{"compound": "Be2CuInTe4", "space_group": "I-42m", "system": "on the lattice of Be2CuGaTe4", "method": "DFT (PBEsol)", "remark": "doubtful", "mean electronic relative permittivity": 9.887, "long-wavelength refractive index (mean over directions)": 3.144}
{"compound": "Al2AuCuS4", "space_group": "I-4", "method": "MVS", "calculated band gap [eV]": 2.18}